crystal	system	method	remark	mean number of Si neighbours of W	mean number of tungsten atoms coordinating each W atom
a-W50Si20N30	non-spin-polarized DFT, bonding tolerance of 0.45 Å on the covalent radii sum	r²SCAN	a learned potential made the glass	2.56	8.21